First-principles data

crystal & space group & theory & result \\
\hline
BaAu₄Al₈Si & P4mm & r2SCAN meta-GGA & electrons per atom (filled shells, Ba 5p) 5.9; band centre from the Fermi level (filled shells, Ba 5p) -13.40 eV; electrons per atom (filled shells, Au 5d) 9.5; band centre from the Fermi level (filled shells, Au 5d) -6.05 eV; electrons per atom (filled shells, Al 3p) 2.2; band centre from the Fermi level (filled shells, Al 3p) -3.79 eV \\
La₃AuGa₂ & P4/mmm & r2SCAN meta-GGA & electrons per atom (filled shells, Ga 4s) 1.2; band centre from the Fermi level (filled shells, Ga 4s) -5.85 eV; electrons per atom (filled shells, Ga 4p) 1.9; band centre from the Fermi level (filled shells, Ga 4p) -1.36 eV \\
HfTiCoCu & F-43m & r2SCAN meta-GGA & electrons per atom (filled shells, Cu 3d) 9.6; band centre from the Fermi level (filled shells, Cu 3d) -3.63 eV \\
C₁₀H₈N₂O₂S₂Sn & P-1 & r2SCAN+rVV10 & electrons per atom (filled shells, S 3p) 4.3; band centre from the valence band top (filled shells, S 3p) -2.33 eV \\
C12H16N3O2 & C2/c & r2SCAN+rVV10 & electrons per atom (filled shells, C 2p) 2.8; band centre from the valence band top (filled shells, C 2p) -5.83 eV; electrons per atom (filled shells, H 1s) 0.6; band centre from the valence band top (filled shells, H 1s) -5.90 eV; electrons per atom (filled shells, O 2p) 4.5; band centre from the valence band top (filled shells, O 2p) -4.01 eV \\
In₂Ga₂Sn & C2/m & r2SCAN meta-GGA & electrons per atom (filled shells, Ga 4p) 1.8; band centre from the Fermi level (filled shells, Ga 4p) -3.93 eV; electrons per atom (filled shells, Sn 5s) 1.6; band centre from the Fermi level (filled shells, Sn 5s) -6.53 eV; electrons per atom (filled shells, Sn 5p) 2.3; band centre from the Fermi level (filled shells, Sn 5p) -3.12 eV \\
TlPb₂SbO₆ & C2/c & r2SCAN meta-GGA & electrons per atom (filled shells, Tl 6s) 0.8; band centre from the valence band top (filled shells, Tl 6s) -5.88 eV; electrons per atom (filled shells, Tl 6p) 0.8; band centre from the valence band top (filled shells, Tl 6p) -4.25 eV; electrons per atom (filled shells, Pb 6s) 1.8; band centre from the valence band top (filled shells, Pb 6s) -5.34 eV \\
C₂₄H₂₄CoN₆O₄ & P-1 & r2SCAN+rVV10 & electrons per atom (filled shells, N 2p) 3.0; band centre from the valence band top (filled shells, N 2p) -5.50 eV; electrons per atom (filled shells, H 1s) 0.6; band centre from the valence band top (filled shells, H 1s) -6.53 eV; electrons per atom (filled shells, Co 3d) 7.2; band centre from the valence band top (filled shells, Co 3d) -1.88 eV \\